First-principles data

According to r2SCAN ΔSCF on r2SCAN+rVV10 geometries, a surface O atom (bonded to 3 Al; accepting an H bond from O; 2.9 Å below the adsorbate-free surface's top heavy atom) beside the adsorbed product of the step O-H* + TiCl4 → O-TiCl3* + HCl on amorphous Al2O3 surface at a coverage of 7.2 OH per nm² (coverage 0.90 per nm²) (remark: its lab check passed, but had no case like this; one small patch, and a learned potential made the glass; the surface is metastable, as it has a lower form; the product may have lower forms) has an E_B(O 1s) (adsorbate-free surface E_vac = 0, calibrated to one experimental line) of 535.98 eV, a ΔBE(O 1s) vs. the substrate peak of -0.05 eV, an O 1s core-level shift excluding final-state screening, relative to the same line of the substrate of -0.08 eV and a final-state component of the O 1s CLS (referenced to the substrate line) of 0.03 eV. At the r2SCAN ΔSCF on r2SCAN+rVV10 geometries level, a surface O atom (bonded to 2 Si, and to Hf of the adsorbate; level with the adsorbate-free surface's top heavy atom; one of 2 alike) beside the adsorbed product of the step HfCl4 → HfCl3* + Cl* on siloxane-terminated α-quartz SiO2(0001) surface (coverage 0.70 per nm²) (remark: its lab check passed, but had no case like this; the product may have lower forms) shows an E_B(O 1s) (adsorbate-free surface E_vac = 0, calibrated to one experimental line) of 538.99 eV, a ΔBE(O 1s) vs. the substrate peak of 0.68 eV, an O 1s core-level shift excluding final-state screening, relative to the same line of the substrate of 0.75 eV and a final-state component of the O 1s CLS (referenced to the substrate line) of -0.07 eV. At the r2SCAN ΔSCF on r2SCAN+rVV10 geometries level, a surface O atom (bonded to 3 Hf, and to Ta of the adsorbate; 1.1 Å below the adsorbate-free surface's top heavy atom) beside the adsorbed product of the step O-Ta(NMe2)4* + H2O → O-Ta(NMe2)3(OH)* + HNMe2 (earlier: Ta(NMe2)5 binds at O-H and loses NMe2 as HNMe2) on hydroxylated (-111) surface of monoclinic HfO2 with 2.3 terminal and 2.3 bridging OH groups per nm² (coverage 0.76 per nm²) (remark: its lab check passed, but had no case like this; the product may have lower forms) shows an E_B(O 1s) (adsorbate-free surface E_vac = 0, calibrated to one experimental line) of 535.27 eV, a ΔBE(O 1s) vs. the substrate peak of 0.07 eV, an O 1s core-level shift excluding final-state screening, relative to the same line of the substrate of 0.16 eV and a final-state component of the O 1s CLS (referenced to the substrate line) of -0.09 eV. At the r2SCAN ΔSCF on r2SCAN+rVV10 geometries level, a surface O atom (bonded to 3 Zr, and to Si of the adsorbate; 0.9 Å below the adsorbate-free surface's top heavy atom) beside intact adsorbed Si2H6 on hydroxylated m-ZrO2(-111) at a bridging OH coverage of 4.5 nm⁻² (coverage 0.75 per nm²) (remark: its lab check passed, but had no case like this; a bond of the surface opens) shows an E_B(O 1s) (adsorbate-free surface E_vac = 0, calibrated to one experimental line) of 534.79 eV, a ΔBE(O 1s) vs. the substrate peak of 0.13 eV, an O 1s core-level shift excluding final-state screening, relative to the same line of the substrate of 0.03 eV and a final-state component of the O 1s CLS (referenced to the substrate line) of 0.10 eV.